Formula; Space group; observed; Functional; Remark; ΔE_f [eV per atom]
AuAgIn6; R-3m; -; PET-OMAD-S (machine-learned potential); -; 0.04
GeSi5C5Sn; Cm; -; DFT (PBEsol); -; 0.21
Ge3Si5; Cm, no. 8; -; PET-MAD-S 1.6 (machine-learned potential); -; 0.00
V4FeS8; F-43m, no. 216; -; SevenNet-0 (machine-learned potential); -; -0.85
ScGe2SbS5; P3m1; -; DFT-LDA; -; -0.81
MgHgTe10; C2/m, no. 12; -; WC; doubtful: it includes the strain energy of another functional's geometry; -0.03
HfTaGe2; P4/mmm, no. 123; -; MACE-MPA-0 (machine-learned potential); -; -0.28
TlCdVO4; Cmcm, no. 63; -; PBE+U; -; -1.83
WMoS4; P-6m2, no. 187; -; rev-vdW-DF2; -; -1.01
VHf2NbO8; I-4; -; r2SCAN meta-GGA; -; -3.26
InScZnO4; R3m, no. 160; -; LAK; -; -2.56
ErRePt4; F-43m, no. 216; -; PET-OMat-S (machine-learned potential); -; -0.22
Mg4NiCu; P6_222, no. 180; -; DFT (PBE); -; -0.15
K2Au2I3Br3; Fmm2; -; r2SCAN meta-GGA; doubtful: it includes the strain energy of another functional's geometry; -0.96
TaC; P3m1, no. 156; TaC (Fm-3m): formation enthalpy -35 kcal/mol (298 K); DFT (PBEsol); -; -0.03
Pb3SnNb2O9; P4/mmm, no. 123; -; r2SCAN meta-GGA; doubtful: it includes the strain energy of another functional's geometry; -1.96
W3Zr2Si4; C2/m; -; r2SCAN meta-GGA; -; 0.00
Nb3AlC2; P63/mmc; -; DFT (PBE); -; -0.60
Hg5SeTe4; I4/mmm, no. 139; -; PET-OMAD-S (machine-learned potential); -; -0.07
CoPS3; C2/m, no. 12; -; rVV10; -; -0.34
TiSi3O8; C2/m, no. 12; -; revTPSS; -; -2.75
VMnNi6; Pmm2, no. 25; -; DFT (PBEsol); -; -0.16
PdCo5GeSi5; Pmm2, no. 25; -; DFT (PBEsol); -; -0.44
Ga7P2As5; R3m, no. 160; -; DFT-LDA; doubtful: it includes the strain energy of another functional's geometry; -0.35